First-principles data

We ran r²SCAN+rVV10 on the band of the Si-O stretch of OH bonded to Si (mixed with the motion of the slab's own bonds; the highest in wavenumber of 3 such; one mode per cell) at the reacting site after the step O-H* + HfCl4 → O-HfCl3* + HCl on α-quartz SiO<sub>2</sub>(10-10) slab with vicinal silanols at 7.6 per nm² (slab model with a cell area of 1.3 nm²) (remark: not checked against measurements; the product may have lower forms) and found that its infrared intensity (per cell, field normal to the surface) is 89 km/mol.